Computed values

| Crystal | Symmetry | System | Theory | Remark | Result |
|---|---|---|---|---|---|
| otherwise H-terminated Si(110) | - | loss peak (mostly the Ge-H stretch of GeH bonded to Ge and two Si) in the infrared difference spectrum (after less before, reacting groups only, field normal to the surface, 20 cm-1 line width) of the step GeH3* → GeH* + H2(g) (at two bonded surface atoms (Ge-GeH3 and Ge-H)), cell area 1.3 nm² | r2SCAN+rVV10 | the product may have lower forms | band position (harmonic approximation) 2059 cm^-1 |
| GaAs(100)-(2×2), ending in As dimers with one H each | - | band of the As-H stretch of AsH bonded to As and two Ga (4 modes per cell), cell area 1.3 nm² | r2SCAN+rVV10 | - | intensity-weighted band center in the harmonic approximation 2177 cm^-1; fundamental frequency in the Morse oscillator model 2096 cm^-1; vibrational wavenumber in the harmonic approximation with hydrogen exchanged for deuterium 1550 cm^-1 |
| 4H-SiC | P63mc | B on Si's site next to a vacancy of C, 4H polytype, charge +1, C3v symmetry, local vibrational mode: the only one, mostly of atoms other than the defect's B, 2-fold degenerate, in a phonon gap | HSE06 at r2SCAN's lattice | its lab check passed, but had no case like this | harmonic wavenumber ν̃ 697 cm^-1 |
| alpha-quartz SiO2 | P3221 | C on O's site next to C on Si's site, charge +2, C1 symmetry, local vibrational mode: the highest of 4 | PBEsol at r2SCAN's lattice | its lab check passed, but had no case like this | harmonic wavenumber ν̃ 1610 cm^-1 |
| hydroxylated monoclinic HfO2(-111), with 2.3 terminal OH, 2.3 bridging OH and 2.3 H2O per nm² | - | band of the free O-H stretch of hydrogen-bonded OH2 bonded to Hf (3 modes per cell), 1.3 nm² cell | DFT (PBEsol) | such values missed their lab check in r2SCAN+rVV10 | intensity-weighted band center in the harmonic approximation 3612 cm^-1 |
| gaseous GeCl2Br⁺ | - | singlet, cation of: bromodichlorogermyl radical | ωB97X-D3(BJ) | - | harmonic vibrational wavenumber (mode 1 of 6, in increasing order) 118 cm^-1; harmonic vibrational wavenumber (mode 2 of 6, in increasing order) 142 cm^-1; harmonic vibrational wavenumber (mode 3 of 6, in increasing order) 144 cm^-1; harmonic vibrational wavenumber (mode 4 of 6, in increasing order) 351 cm^-1; harmonic vibrational wavenumber (mode 5 of 6, in increasing order) 515 cm^-1; harmonic vibrational wavenumber (mode 6 of 6, in increasing order) 556 cm^-1 |
| hydroxylated α-Al2O3(0001), with 15.3 bridging OH per nm² | - | band of the bend of OH bonded to two Al (the 3rd highest in wavenumber of 3 such; one mode per cell) at the reacting site before the step O-H* + HfCl4 → O-HfCl3* + HCl, 1.4 nm² cell | rev-vdW-DF2 | such values missed their lab check in r2SCAN+rVV10; less sure, as it couples to atoms that were held | band position (harmonic approximation) 747 cm^-1 |
| NH2/NH-terminated β-Si3N4(0001) (6.0 NH2 nm⁻², 6.0 NH nm⁻²) | - | band of the rock of CH3 bonded to N (mixed with the antisymmetric deformation of CH3 bonded to N; the highest in wavenumber of 4 such; one mode per cell) at the reacting site after the step N-H* + SiMe3(NMe2) → N-SiMe2(NMe2)* + CH4, cell area 1.5 nm² | rev-vdW-DF2 | such values missed their lab check in r2SCAN+rVV10; the product may have lower forms | band position (harmonic approximation) 1251 cm^-1 |